Si(110) covered with hydrogen except at the reacting site, band of the Si-H stretch of SiH bonded to three Si (2 modes per cell) at the reacting site after the step Cl* + H* → HCl(g) (at two bonded surface atoms (Si-Cl and Ge-H)), cell covering 1.3 square nanometres
functional: rev-vdW-DF2
remark: the product may have lower forms
average length of the bonds undergoing the stretching vibration: 1.509 Å

α-cristobalite SiO2(101) with 4.9 single silanols per nm², band of the Si-O stretch of OH bonded to Si (mixed with the bend of CH bonded to two C and Hf; motion of the slab's own bonds; the lower in wavenumber of 2 such; 2 modes per cell) at the reacting site after the step O-H* + HfCp(NMe2)3 → O-Hf(C5H5)(NMe2)2* + HNMe2, 1.6 nm² cell
functional: rev-vdW-DF2
remark: the product may have lower forms
average length of the bonds undergoing the stretching vibration: 1.643 Å

β-Si3N4(0001) with 6.0 Cl and 6.0 NH per nm², band of the N-H stretch of weakly hydrogen-bonded NH bonded to two Si (9 modes per cell), 1.5 nm² cell
functional: r²SCAN+rVV10
average length of the bonds undergoing the stretching vibration: 1.013 Å
Cartesian IFC between the bonded atoms in the bond direction: 40.9 eV/Å²
HB length (H...Cl): 2.45 Å

pristine Ru(0001) slab, band of the Ru-O stretch of O bonded to Mo and Ru (mixed with the skeletal bend at Mo bonded to Cl, two O and three Ru; Mo-Cl stretch of Cl bonded to Mo; the higher in wavenumber of 2 such; one mode per cell) at the reacting site after the step MoO2Cl2 → MoO2Cl* + Cl*, cell covering 1.0 square nanometres
functional: GGA-PBEsol
remark: the product may have lower forms
average length of the bonds undergoing the stretching vibration: 2.046 Å

hydroxylated α-Al<sub>2</sub>O<sub>3</sub>(0001) surface with 15.3 bridging OH groups per nm², band of the O-H stretch of OH bonded to two Al (the lower in wavenumber of 2 such; one mode per cell) at the reacting site before the step O-H* + SiMe3(NMe2) → O-SiMe3* + HNMe2, cell covering 1.4 square nanometres
functional: GGA-PBEsol
average length of the bonds undergoing the stretching vibration: 0.973 Å

hydroxylated monoclinic HfO2(-111), with 2.3 terminal OH and 2.3 bridging OH per nm², band of the O-H stretch of hydrogen-bonded OH bonded to two Hf (one mode per cell) at the reacting site after the step O-H* + O-HfCl3* → (O)2HfCl2* + HCl (earlier: HfCl4 binds at O-H and loses Cl as HCl), 1.3 nm² cell
functional: GGA-PBEsol
remark: the product may have lower forms
average length of the bonds undergoing the stretching vibration: 1.030 Å

Ge(100)-(2×1), with one OH and one H on each dimer, and every OH on the same side of the row, band of the antisymmetric C-H stretch of CH3 bonded to N (the 2nd highest in wavenumber of 3 such; one mode per cell) at the reacting site after the step O-H* + Hf(NEtMe)4 → O-Hf(NEtMe)3* + HNEtMe, 1.3 nm² cell
functional: r²SCAN+rVV10
remark: the product may have lower forms
average length of the bonds undergoing the stretching vibration: 1.096 Å
Cartesian IFC between the bonded atoms in the bond direction: 28.9 eV/Å²

clean Si0.25Ge0.75(001)-2×1, band of the Si-H stretch of SiH bonded to two Ge and Si (one mode per cell) at the reacting site after the step SiH4(g) → SiH3* + H* (at the two atoms of one dimer (bare Si and bare Si)), cell covering 2.5 square nanometres
functional: GGA-PBEsol
remark: the product may have lower forms
average length of the bonds undergoing the stretching vibration: 1.509 Å

Si0.5Ge0.5(100)-(2×1), with one H on each dimer atom, band of the Si-H stretch of SiH bonded to two Ge and Si (one mode per cell) at the reacting site before the step Si-H* + MoO2Cl2 → Si-MoO2Cl* + HCl, 1.2 nm² cell
functional: r²SCAN+rVV10
remark: one random arrangement of the alloy
average length of the bonds undergoing the stretching vibration: 1.492 Å
Cartesian IFC between the bonded atoms in the bond direction: 16.2 eV/Å²

AlN(10-10) with NH<sub>2</sub> and H coadsorbed one per site on all first-layer Al and N atoms respectively, band of the symmetric N-H stretch of weakly hydrogen-bonded NH2 bonded to Al (6 modes per cell), cell covering 0.9 square nanometres
functional: GGA-PBEsol
average length of the bonds undergoing the stretching vibration: 1.029 Å